Bi2SO6 (space group C2/c), (001) surface, 7.8 Å film by DFT (PBEsol) => surface formation energy 0.42 J/m^2
Zr-Nb-Bi compound Zr3NbBi (space group C2/m), (100)-oriented surface, slab thickness = 10.9 Å by HSE06 hybrid DFT (remark: doubtful: it includes the strain energy of another functional's geometry) => surface formation energy 1.74 J/m^2
Zr-Ag compound ZrAg4 (space group I4/m), (110)-oriented surface, slab thickness = 18.5 Å by DFT-LDA (remark: doubtful: it includes the strain energy of another functional's geometry) => surface formation energy 1.57 J/m^2
scandium copper boride ScCuB (space group Cmcm), (100)-oriented surface, slab thickness = 3.4 Å by HSE06 hybrid DFT (remark: doubtful: it includes the strain energy of another functional's geometry) => surface formation energy 2.10 J/m^2
L12 Pt3Al(311), slab thickness = 3.5 Å by HSE06 hybrid DFT (remark: doubtful: it includes the strain energy of another functional's geometry) => surface formation energy 2.12 J/m^2
nickel silver sulfide Ni4AgS8 (space group F-43m), (001)-oriented surface, slab thickness = 14.4 Å by PET-OMat-S (machine-learned potential) => surface formation energy 0.27 J/m^2
Rh-Cu compound RhCu8 (space group I4/mmm), (110)-oriented surface, slab thickness = 5.4 Å by r2SCAN meta-GGA => surface formation energy 1.78 J/m^2
potassium sulfide K2S3 (space group Cmc21), (100)-oriented surface, slab thickness = 10.8 Å by r2SCAN meta-GGA => surface formation energy 0.30 J/m^2
Ti-Mo-Cu compound TiMoCu (space group P4/nmm), (100)-oriented surface, slab thickness = 6.2 Å by r²SCAN+D3(BJ) => surface formation energy 3.30 J/m^2
PdAg3 (space group P63/mmc), (10-10) surface, 9.8 Å film by r²SCAN+D3(BJ) => surface formation energy 1.45 J/m^2
Sr3Ir2Ga4 (space group C2/m), (010) surface, 4.5 Å film by HSE12s (remark: doubtful: it includes the strain energy of another functional's geometry) => surface formation energy 0.76 J/m^2
AgSbS2 (space group P4mm), (100) surface, 8.2 Å film by HSE06 hybrid DFT (remark: doubtful: it includes the strain energy of another functional's geometry) => surface formation energy 0.15 J/m^2
V-Rh-Pt compound V2RhPt3 (space group Pmm2), (110)-oriented surface, slab thickness = 6.6 Å by WC (remark: doubtful: it includes the strain energy of another functional's geometry) => surface formation energy 2.43 J/m^2
W-Pd compound WPd12 (space group Im-3), (001)-oriented surface, slab thickness = 7.3 Å by r2SCAN meta-GGA => surface formation energy 1.81 J/m^2
Ta-Nb compound Ta2Nb (space group I4/mmm), (100)-oriented surface, slab thickness = 6.6 Å by MACE-MPA-0 (machine-learned potential) => surface formation energy 2.44 J/m^2
Sr-Rh-Zn compound SrRh2Zn (space group R-3m), (11-20)-oriented surface, slab thickness = 10.9 Å by PET-MAD-S 1.6 (machine-learned potential) => surface formation energy 1.30 J/m^2